{"compound": "Ca2Pd3Ga2", "space_group": "C2/m", "method": "r²SCAN", "formation enthalpy [eV atom⁻¹]": -0.73}
{"compound": "Y3Ni2Sn2", "space_group": "Immm", "method": "r²SCAN", "formation enthalpy [eV atom⁻¹]": -0.62}
{"compound": "Nb5Si2Sb", "space_group": "I4/mcm", "method": "r²SCAN", "formation enthalpy [eV atom⁻¹]": -0.60}
{"compound": "La7RhPt4", "space_group": "Cm", "method": "r²SCAN", "formation enthalpy [eV atom⁻¹]": -1.01}
{"compound": "SrAg9Bi2", "space_group": "R-3m", "method": "r²SCAN", "formation enthalpy [eV atom⁻¹]": -0.07}
{"compound": "SrTiO3", "space_group": "P63/mmc", "measured": "SrTiO3 (Pm-3m): formation enthalpy -1672.4 kJ/mol (298 K)", "method": "r²SCAN", "formation enthalpy [eV atom⁻¹]": -3.41}
{"compound": "Pu3TeBr7", "space_group": "P3m1", "method": "r²SCAN+rVV10", "formation enthalpy [eV atom⁻¹]": -1.78}
{"compound": "Tl3CeSm2S6", "space_group": "C2/m", "method": "r²SCAN+rVV10", "formation enthalpy [eV atom⁻¹]": -1.70}
{"compound": "Sc12Co6Sn", "space_group": "Im-3", "method": "r²SCAN", "formation enthalpy [eV atom⁻¹]": -0.26}
{"compound": "Y4NiIr2", "space_group": "R-3m", "method": "r²SCAN", "formation enthalpy [eV atom⁻¹]": -0.71}
{"compound": "V2Te3Se", "space_group": "Pm", "method": "r²SCAN+rVV10", "formation enthalpy [eV atom⁻¹]": -0.57}
{"compound": "Ca4NiAu", "space_group": "C2/c", "method": "r²SCAN", "formation enthalpy [eV atom⁻¹]": -0.31}
{"compound": "K3Ca(CO3)(PO4)", "space_group": "P21/m", "method": "r²SCAN", "formation enthalpy [eV atom⁻¹]": -2.44}
{"compound": "Ba2PdAu3In4", "space_group": "P-4m2", "method": "r²SCAN", "formation enthalpy [eV atom⁻¹]": -0.66}
{"compound": "CsKMoF6", "space_group": "P-31c", "method": "r²SCAN+U", "formation enthalpy [eV atom⁻¹]": -2.96}
{"compound": "C20H20Cl2MnN4O2", "space_group": "P-1", "method": "r²SCAN+rVV10", "formation enthalpy [eV atom⁻¹]": -0.23}